First-principles data

Ga4NPAs2 in P-4m2, neutral N interstitial, 32-atom cell; r2SCAN meta-GGA; maximum atomic displacement in the host lattice: 0.648 angstrom
tetragonal BaGa3Al4 in P4/mmm, neutral H interstitial, 32-atom cell; r2SCAN meta-GGA; maximum atomic displacement in the host lattice: 0.221 angstrom